- (30-34) symmetric tilt boundary about the [1-210] axis in hexagonal close-packed Hf: PBEsol (remark: the same calculation in r2SCAN missed its lab check) grain boundary energy 0.734 J/m²